DFT results

HSE06 hybrid DFT run on H at an interstitial site in amorphous In-Sn oxide (In:Sn = 9:1 at. ratio), Fermi level at the conduction band minimum, against ½H2 (remark: a learned potential made the glass; not checked against measurements) finished: standard deviation of the defect formation energy across sites (q = +1) = 0.16 eV, standard deviation σ of the site-resolved formation energies at charge -1 (hydridic H only at charge -1) = 0.29 eV
HSE06 (relaxed in HSE06) run on substitutional Cl at the O site in a-InGaZnO with In:Ga:Zn = 1:1:2, Fermi level at the conduction band minimum, against ½Cl2 and ½O2 (remark: a learned potential made the glass; not checked against measurements) finished: standard deviation of the defect formation energy across sites (q = +1) = 0.49 eV